Calculated properties

Calculations on TaNa3Se2S2 (Fmm2, No. 42) with HISS yield a mean electron mass of 0.97 electron masses.

Calculations on Sn2SrBaSe4 (P2/m, No. 10) with GGA-PBEsol yield a mean electron mass of 0.21 electron masses.

Calculations on Mg2SiGePSb3 (P1, No. 1) with HSEsol yield a mean electron mass of 0.38 electron masses.

With rev-vdW-DF2, we obtain for Cd3PbSe2Te2 (Cm, No. 8) a mean electron mass of 0.22 electron masses.

Calculations on TaCa2N3 (C2/c, No. 15) with GGA-PBEsol yield a mean electron mass of 0.48 electron masses.

Calculations on Ca2MgS3 (Immm, No. 71) with r2SCAN+SOC (remark: doubtful) yield a mean electron mass of 0.44 electron masses.

With MGGAC, we obtain for Ag2MgGeS4 (P-42m, No. 111) a mean electron mass of 0.33 electron masses.

With r²SCAN, we obtain for PdRb2F2Br2 (Pmm2, No. 25) a mean electron mass of 1.20 electron masses.

With GGA-PBEsol, we obtain for HgSrKSb (F-43m, No. 216) (remark: doubtful) a mean electron mass of 0.19 electron masses.

With r²SCAN, we obtain for CaZr2TeO8 (Cmmm) (remark: doubtful: two programs disagree under PBEsol) a mean electron mass of 0.79 electron masses.

Calculations on WHfNa2O6 (R-3, No. 148) with MS1 (remark: doubtful) yield a mean electron mass of 0.54 electron masses.

Calculations on PtHfS3Te (P3m1, No. 156) with optB88-vdW (remark: doubtful: the gap is so narrow that the bands may be inverted) yield a mean electron mass of 0.66 electron masses.